Computed values

HSE06+D4 run on GaIn2N3 [Cm], +2.4% uniaxial strain parallel to [001] finished: computed minimum direct band gap = 0.961 eV